Compound, Space group, Case, Method, Calculated largest energy gap near the Fermi level [eV], Calculated energy gap between occupied and unoccupied states [eV]
KCuO, "I4/mmm, #139", "substitutional rubidium impurity at the potassium site, on 1 of 12 sublattice sites", PBEsol, 1.212, 1.212